DFT results

DFT-r2SCAN predicts that tetragonal Cd₄SnGe₃As₈ [I-4m2, tetragonal] has a V/N of 26 Å^3/atom.

DFT-PBEsol gives the (11-20) facet of trigonal RbMgCrBr₆ [P312, trigonal] (6.6 Å thick film) an ionization potential of 6.2 eV.

mBEEF predicts that Sn_P in monoclinic Na₃InP₂O₈ [C2/m, monoclinic] (1 out of 8) has a calculated largest spacing between adjacent energy levels near the Fermi level of 2.752 eV and a calculated gap between the highest occupied and lowest unoccupied levels of 1.000 eV.

DFT-PBEsol gives tetragonal Al₄P₂BiAs [I-4, tetragonal] (remark: doubtful) an ε_s of 13.

DFT-r2SCAN predicts that Y5ScCu4 [P4/mmm] has an a-axis length of 3.466 angstrom, a lattice constant c of 18.70 angstrom, a mass per unit volume of 5.495 g/cm³, an average nearest-neighbor distance of 3.036 angstrom and a shortest interatomic distance of 2.983 angstrom.

DFT-r2SCAN predicts that tetragonal ZrPt₁₂In₃ [P4/mmm, tetragonal] has an a-axis length of 4.019 angstrom and a lattice constant c of 16.04 angstrom.

DFT-PBEsol gives Sb_Ru in hexagonal Ti₄RuAlN₂ [P-6m2, hexagonal] (1 out of 4) (remark: doubtful) a ΔE_sub of -0.5 eV.

r2SCAN+SOC gives tetragonal Sr₂Au₄InGa₃ [P-4m2, tetragonal] a N(E) within ~0.4 eV of E_F of 0.416 states/eV per atom.